Computed values

Task: estimate the transition-state theory on optB88-vdW//r2SCAN+rVV10 result for the reaction [C6H6N]* + Hf(OtBu)4 → OtBu* + [C6H6N]Hf(OtBu)3 (Hf(OtBu)4 = tetrakis(tert-butoxo)hafnium) at a full inhibitor layer of aniline (bound by aniline → C6H6N* + ½ H2; 5.4 per nm²) on pristine Cu(111) (at a gas pressure of 10 Pa, in a 1.48 nm² simulation cell) (remark: not checked against measurements; a surface atom is drawn up, over an unknown barrier; an inhibitor lifts off the surface, over an unknown barrier; an unconfirmed saddle; with estimated vibrations).
Answer: Arrhenius Ea of the reaction from the adsorbed state at 250 °C 1.68 eV, log10 of the surface reaction rate constant relative to the adsorbed state, k in s⁻¹, T = 250 °C -4.6, log10 of the reverse rate constant in s⁻¹ at 250 °C 6.9 and log10 of the reactive sticking probability at 250 °C -21.8

Task: estimate the DFT-r2SCAN result for a Ga atom (bonded to 4 O; to 5 O without the defect; 2.24 Å from the defect) at an O vacancy holding one H (charge +1; as H on metal; the missing O was bonded to 3 Ga and 1 Zn; nearest metals Ga at 1.8 Å, Ga at 2.2 Å, Ga at 2.3 Å, Zn at 2.3 Å and Ga at 2.9 Å) in amorphous In-Ga-Zn oxide (In:Ga:Zn = 1:3:2) (remark: not checked against measurements; a learned potential made the glass; without the cell's charged background, about 0.2 eV higher per unit of positive charge; with the core hole its sign may differ).
Answer: initial-state contribution to the Ga 1s binding energy shift from the average over Ga atoms in the defect-free film 0.44 eV and defect-induced initial-state shift in the Ga 1s binding energy of the same atom 0.43 eV

Q: What does ωB97X-D3(BJ) give for gaseous SeCl(NEtMe)⁺ (doublet, cation of: chloro(ethylmethylamido)selenium) (remark: the ion is at best metastable)?
A: The d(Se–Cl) is 2.095 Å, the d(Se–N) is 1.772 Å and the angle subtended at Se by Cl and N is 102 °.

Task: estimate the HSE06-D3(BJ) on r2SCAN+rVV10 geometries result for a heterostructure of monolayer WS2 on polar monolayer CuInP2Se6 (2×2 on 1×1 supercell, polar layer strained to match, polarization pointing away from WS2, which sits on the Cu-free side) (remark: not checked against measurements).
Answer: ΔV (vacuum above minus vacuum below) -0.381 V

Task: estimate the transition-state theory on rev-vdW-DF2//r2SCAN+rVV10 result for the reaction [CH3O]* + Ru(EtCp)2 → EtCp* + [CH3O]Ru(EtCp) (Ru(EtCp)2 = bis(ethylcyclopentadienyl)ruthenium) at a full inhibitor layer of trimethoxy(propyl)silane (bound by Si(nPr)(OMe)3 → SiC5H13O2* + CH3O*; 1.7 per nm²), less one molecule per cell, on bare TiN(100) (1.78 nm² cell, gas at 10 Pa) (remark: not checked against measurements; an unconfirmed saddle; its electronic state is in doubt; with estimated vibrations).
Answer: log10 of the surface reaction rate constant relative to the adsorbed state, k in s⁻¹, T = 250 °C -8.5

Q: What does DFT-HSE06 give for the zinc interstitial (Zn_i) in diamond cubic silicon (Fd-3m) (charge +1, spin 1/2, about Td symmetry, nucleus: Si with 4 Si at 2.36 Å, 7.08 Å from the atom with the most spin, mean of 4 alike) (remark: probably depends on the cell's size)?
A: The net unpaired spin inside the atomic Voronoi polyhedron is 0.001 electrons.

Task: estimate the B2GP-PLYP-D3(BJ)//ωB97X-D3(BJ) result for the gas-phase dissociative ionization e⁻ + SiEt(OMe)2 → SiEt(OMe) + OCH3⁺ (rearranged) + 2 e⁻ (remark: not checked against measurements).
Answer: minimum energy thermochemically required for the reaction at 0 K 10.58 eV

Task: estimate the r2SCAN+rVV10//rev-vdW-DF2 result for the reaction SiH3I* → SiH3* + I* on Si/Ti-terminated Ti5Si3(0001) (remark: the same calculation in rev-vdW-DF2 missed its lab check; run without spin, with rev-vdW-DF2's change with spin added; the program warned about an electronic state; an adsorbate has partly split; it probably has a faster way to split).
Answer: activation barrier relative to the adsorbed reactant 0.50 eV

Task: estimate the r2SCAN+rVV10//rev-vdW-DF2 result for the reaction 4/3 CoAl(s) + [CoCl2]2(g) → 4/3 AlCl3(s) + 10/3 Co(s) (remark: this method missed its lab check, putting depositions too far uphill).
Answer: electronic energy change of the reaction, ΔE -5.02 eV, reaction free energy ΔG(T = 200 °C, pi = 1 bar for each gas) -3.66 eV, reaction free energy ΔG(T = 300 °C, pi = 1 bar for each gas) -3.40 eV and reaction free energy ΔG(T = 400 °C, pi = 1 bar for each gas) -3.13 eV

Q: What does ωB97M-V//ωB97X-D3(BJ) give for gaseous RuBr (name: ruthenium monobromide) (remark: not checked against measurements; includes a large, rough spin-orbit shift)?
A: The VIE is 8.34 eV, the adiabatic ionization energy is 8.24 eV and the adiabatic EA is 1.27 eV.

Q: What does HSE06 ΔSCF on r2SCAN geometries give for a phosphorus-for-aluminum substitution (PAl) in wurtzite aluminum nitride (charge -2, atom: Al with 5 N at 1.93 to 2.07 Å, 4.6 Å from the defect) (remark: such values missed their lab check, which had only other elements)?
A: The Al 2p core-electron binding energy shift (ΔCEBE) relative to the pristine lattice is -0.97 eV.

Task: estimate the HSE06 on r2SCAN geometries result for an H atom (of a hydroxyl; nearest O at 1.008 and 1.52 Å; its O has Ga at 1.85 Å (which has 4 O), Zn at 1.95 Å (4 O)) at interstitial H (charge -1; as a hydroxyl; nearest metals Zn at 2.4 Å, Ga at 2.5 Å, Zn at 2.6 Å, Ga at 2.7 Å and Zn at 2.7 Å) in a-In–Ga–Zn–O with cation ratio In:Ga:Zn = 1:2:1 (remark: such values missed their lab check, which had only other elements; a learned potential made the glass; it may ionize in a larger cell; metals trap two of the electrons, and in HSE06 such forms are almost never as stable as charge +1).
Answer: ²H quadrupole coupling constant C_Q 0.173 MHz and quadrupole asymmetry parameter η 0.10

Q: What does DFT-r2SCAN give for wurtzite AlN co-doped with Li (4.17% of cation sites) and Si (8.33% of cation sites) (fully relaxed, single Al42Si4Li2N48 SQS)?
A: The longitudinal bulk acoustic wave velocity along the c axis, open circuit is 11.10 km s⁻¹.

Q: What does r2SCAN+rVV10 give for the band of the symmetric N-H stretch of weakly hydrogen-bonded NH2 bonded to Si (7 modes per cell) at the reacting site before the step N-H* + MoCl5 → N-MoCl4* + HCl on β-Si3N4(0001) with 6.0 NH2 and 6.0 NH per nm² (1.5 nm² cell) (remark: such values missed their lab check in r2SCAN+rVV10; rough for a hydrogen-bonded group)?
A: The anharmonicity-corrected wavenumber (Morse model) is 3340 cm-1.

Task: estimate the r2SCAN+rVV10//rev-vdW-DF2 result for the reaction TaNCl* → TaN* + Cl* on N-terminated ε-TaN(10-11) (remark: the same calculation in rev-vdW-DF2 missed its lab check).
Answer: activation barrier relative to the adsorbed reactant 0.54 eV

Q: What does dielectric-dependent range-separated hybrid r2SCAN give for Pt adatom on a freestanding 2H-MoTe2 monolayer (remark: the defect holds the carrier little better than the perfect sheet does; the same atoms are lower as another defect; such values missed their lab check)?
A: The acceptor ionization energy (0/1−) is 1.84 eV, the charge-state transition level (0/1−) under the CBM is 0.06 eV and the CTL (0/-1) w.r.t. vacuum is -3.56 eV.

Task: estimate the HSE06 + Boltzmann transport with a constant mean free path result for La3TiBi5 (P63/mcm) (r²SCAN geometry) (remark: the same calculation in r2SCAN missed its lab check; without dispersion, so weakly bound layers or chains may lie too far apart; the mean Hall coefficient's sign depends on the scattering that is assumed; so anisotropic that a polycrystal's value can lie far from the mean).
Answer: ordinary low-field Hall coefficient RH for B ∥ a at 295 K (negative for electrons) 6.29 ×10⁻¹⁰ m³/C, 295 K low-field ordinary Hall coefficient (B along c, electrons negative, holes positive) -20.2 ×10⁻¹⁰ m³/C and direction-averaged ordinary low-field Hall coefficient RH at 295 K (negative for electrons) -2.54 ×10⁻¹⁰ m³/C

Task: estimate the transition-state theory on r2SCAN+rVV10 result for the reaction Si-N + H2O → Si-OH + H-N of one molecule with one Si-N bond in Si44N62H26 model of a-SiN:H with 20% hydrogen content (one representative bond, d(Si–N) = 1.71 Å, forming ∠Si–N–Si = 111° and 131°, attacked Si bound to 4 N, leaving N to 3 Si) (remark: not checked against measurements; the glass is a bond-switching model; other bonds change too; the attacked bond doesn't fully break; no tunnelling or back reaction).
Answer: log10 of the pre-exponential factor in s⁻¹ at 25 °C, including the zero-point contribution 14.0, log10 of the first-order rate constant in s⁻¹ at 400 °C for a molecule adjacent to the bond 1.6, lg r at 400 °C (reaction frequency r per bond in s⁻¹, gas uptake equilibrated at 1 bar) -10.2, log10 of the pre-exponential factor in s⁻¹ at 400 °C, including the zero-point contribution 12.9, log10 of the first-order rate constant in s⁻¹ at 900 °C for a molecule adjacent to the bond 6.1 and lg r at 900 °C (reaction frequency r per bond in s⁻¹, gas uptake equilibrated at 1 bar) -3.9

Task: estimate the RPBE on rescaled PBEsol geometries result for a free-standing 0.64 nm diameter [111] nanowire of CoAl (Pm-3m) (14 atoms per repeat, as Al7Co7).
Answer: density of states at the Fermi level 0.660 states/(eV atom)

Task: estimate the DFT-HSE06 result for H_i in a supercell of amorphous Ta2O5 between TiN(001) electrode slabs (interface #1, 1.1 Å from the electrode's outermost atomic layer, 8.6×10¹³/cm²) (remark: one site in one model).
Answer: electrons donated by the defect to the electrode (Bader) 0.34 and qB(H), the net Bader charge 0.42 e

Q: What does harmonic transition-state theory on r2SCAN+rVV10//rev-vdW-DF2 give for SiCH3* dissociation to CH3* + Si* at the Si-terminated CoSi2(111) surface (remark: the same calculation in rev-vdW-DF2 missed its lab check on barriers)?
A: The decadic logarithm of the forward rate coefficient in s⁻¹ at 200 °C is -6.8, the decadic logarithm of the forward rate coefficient in s⁻¹ at 300 °C is -3.4, the decadic logarithm of the forward rate coefficient in s⁻¹ at 400 °C is -1.0 and the log10 of the reverse reaction rate per site in s⁻¹ at unit coverages and 300 °C is 1.2.

Q: What does r2SCAN+rVV10 give for a surface Co atom (bonded to H and 9 Co, and to As of the adsorbate; 0.1 Å above the adsorbate-free surface's top heavy atom) beside reacted AsH3 (split into As (on Co) and 3 × H (on Co)) on bare Co(0001) surface (adsorbate coverage of 1.19 per nm²) (remark: other products may be lower)?
A: The bonded Co–H distance is 1.74 Å, the length of the shortest cobalt–cobalt bond is 2.46 Å, the maximum Co–Co bond length is 2.50 Å and the length of the Co-As bond to the adsorbed species is 2.43 Å.

Q: What does PBEsol ΔSCF on r2SCAN+rVV10 geometries give for a C atom (bonded to O and Ru, and to 3 Ru of the surface; one of 3 alike) of intact adsorbed tricarbonyl(1,3-cyclohexadiene)ruthenium on Ru(0001), with a quarter layer of O in hcp hollows (2×2) (coverage 0.99 per nm²) (remark: not checked against measurements)?
A: The core-level C 1s binding-energy shift (relative to C bonded to O and Ru in gaseous Ru(chd)(CO)3, after adding the adsorbate-free surface's work function) is -2.05 eV.

Q: What does DFT-r2SCAN give for the oxygen–oxygen complex (ON–ON) in sinoite (disilicon dinitride oxide) (ground-state configuration in each charge state) (remark: not checked against measurements)?
A: The lowest eigenvalue of the elastic dipole tensor in charge state -2, with the Fermi level at the VBM (positive for lattice expansion) is 1.8 eV, the P2 (principal elastic dipole components ordered P1 ≤ P2 ≤ P3, positive = expansive), q = -2, EF = E_VBM is 10.2 eV and the highest elastic dipole principal value for the defect with charge -2, Fermi level at the top of the valence band (expansion positive) is 17.2 eV.